Simulation summary

We ran hybrid DFT (HSE06) on Ga2CO (space group R-3m) (remark: doubtful: the gap is so narrow that the bands may be inverted) and found that its mean electron effective mass is 0.16 electron masses. When GeSiSrZn2 (space group Fmm2) is calculated with SOGGA, the volume is 18.9 Å³ per atom. When CuTiW (space group P4/nmm) is calculated with PET-OMat-S (machine-learned potential), the shear modulus (Hill average) is 79.83 GPa, the Young's modulus (Hill average) is 208.2 GPa, the elastic constant C11 is 266.2 GPa, the elastic constant C12 is 153.2 GPa, the elastic constant C13 is 116.8 GPa and the elastic constant C33 is 286.3 GPa. We ran DFT (r2SCAN) on CdK2Se4Si (space group I-4) and found that its density is 3.700 g/cm³, its mean distance to the nearest neighbour is 2.600 Å, its lattice constant a is 7.493 Å, its lattice constant c is 8.546 Å and its mean distance from the K site to its 4 nearest neighbours is 3.365 Å. When C3Ti5V (space group P31m) is calculated with TPSS, the density of states within about 0.2 eV of the Fermi level is 1.041 states/eV per atom. When HfTi3Zn2 (space group P-3m1) is calculated with DFT-LDA (remark: doubtful: it includes the strain energy of another functional's geometry), the formation energy is -0.11 eV per atom. We ran DFT (PBEsol) on MgS2SeZn2 (space group P3m1) (-1% biaxial strain in the (0001) plane) and found that its strain normal to the (0001) plane is 0.710 %. When TiZn (space group P4/mmm) is calculated with hybrid DFT (HSE06), the net magnetic moment is 0.48 μB per atom. When K3S2SbSe2 (space group Fmm2) is calculated with PET-OMAD-S+D3(BJ) (machine-learned potential), the shear modulus (Hill average) is 6.17 GPa, the Young's modulus (Hill average) is 16.61 GPa, the highest zone-centre vibration of the computed cell is 355.4 cm⁻¹, the Poisson's ratio (Hill average) is 0.345, the longitudinal speed of sound in a polycrystal is 2.736 km/s and the transverse speed of sound in a polycrystal is 1.330 km/s. We ran PBEsol+D3(BJ) on Ga3AlN2SbP (space group Cm) (remark: doubtful: it includes the strain energy of another functional's geometry) and found that its formation energy is -0.15 eV per atom. We ran r2SCAN+D3(BJ)-ATM on BaLa2O6Ti (space group C2/m) and found that its volume is 15.4 Å³ per atom. We ran DFT (PBEsol) on MnNi4Pt (space group Cmmm) (+0.75% uniaxial strain along [100]) (remark: without LO-TO splitting) and found that its highest zone-center phonon frequency is 268 cm⁻¹. We ran DFT-LDA on C3W2Zr2 (space group Imm2) and found that its density of states within about 0.2 eV of the Fermi level is 0.458 states/eV per atom. We ran DFT (PBEsol) on NaK2AgO2 (space group I4/mmm) and found that its volume is 20.9 Å³ per atom. When CaLa2O6Sn (space group R3) (on the lattice of PbLa2SnO6) is calculated with r2SCAN+rVV10, the calculated band gap is 3.78 eV. When Cs2Rb2MgCd3P4 (space group Fmm2) is calculated with DFT (PBEsol), the mean electron effective mass is 0.19 electron masses. We ran MS2 on KLi2O4V (space group I-42m) and found that its formation energy is -2.36 eV per atom. When As2LaTi (space group R-3m) is calculated with MACE-MPA-0 (machine-learned potential), the formation energy is -1.14 eV per atom. We ran hybrid DFT (HSE06) on BaMn2Sn2 (space group I4/mmm) (+2.25% shear strain between [100] and [001]) and found that its net magnetic moment is 0.00 μB per atom. We ran DFT (PBEsol) on Ba2CdO3 (space group Immm) (remark: doubtful) and found that its hole mass (harmonic mean over directions) is 0.966 m_e. We ran DFT (PBEsol) on F6IrNa (space group R-3) (+3% uniaxial strain along [1-100]) and found that its lowest optical phonon at the zone centre (negative if imaginary) is 41.49 cm⁻¹. When MgLaRu2Ge2 (space group P4mm) is calculated with DFT (r2SCAN), the resistivity from phonons at 300 K (in the basal plane) is 58.24 μΩ cm, the resistivity from phonons at 300 K (along c) is 63.29 μΩ cm, the electron-phonon coupling constant λ is 0.376 and the electrons' mean free path at 300 K is 4.842 nm. We ran DFT (r2SCAN) on AsNiSc2 (space group Amm2) (-3% biaxial strain in the (001) plane, other dimensions held) and found that its lowest optical phonon at the zone centre (negative if imaginary) is 143.7 cm⁻¹. When AgCu (space group Pm-3m) is calculated with AM05, the density of states within about 0.2 eV of the Fermi level is 0.293 states/eV per atom, the mean Fermi velocity is 12.42 10⁵ m/s, the Drude plasma energy (mean over directions) is 8.951 eV and the resistivity times mean free path, ρλ (mean over directions) is 7.515 10⁻¹⁶ Ω m². When AsCsHNa (space group P3m1) is calculated with DFT (PBEsol), the hole mass (harmonic mean over directions) is 1.339 m_e, the shear modulus (Hill average) is 9.18 GPa, the Young's modulus (Hill average) is 22.88 GPa, the elastic constant C11 is 35.59 GPa and the elastic constant C12 is 13.43 GPa. We ran DFT (r2SCAN) on CdRhNiSn (space group F-43m) (remark: without LO-TO splitting) and found that its highest zone-center phonon frequency is 179 cm⁻¹. In experiments on unstrained AgAlO2 (orthorhombic β, Pna21), the band gap is 2.95 eV. We ran hybrid DFT (HSE06) on AgAlO2 (space group Pna21) (-2.4% biaxial strain in the (001) plane) and found that its calculated band gap is 2.46 eV. We ran DFT (PBEsol) on RhPt (space group I41/amd) (remark: without LO-TO splitting) and found that its highest zone-center phonon frequency is 222 cm⁻¹. We ran DFT (r2SCAN) on ZnAl2SnO6 (space group R3) and found that its calculated band gap is 3.39 eV. When SrAg2P2 (space group I4/mmm) is calculated with SevenNet-0 (machine-learned potential), the volume is 20.3 Å³ per atom. We ran revTPSS on AsCd2Ge2P2Sb (space group C2) (remark: doubtful: it includes the strain energy of another functional's geometry) and found that its formation energy is 0.02 eV per atom. When LaO6Sr2Ta (space group R-3) (on the lattice of Ca2LaTaO6) is calculated with CAM-B3LYP (remark: without LO-TO splitting), the highest zone-center phonon frequency is 843 cm⁻¹.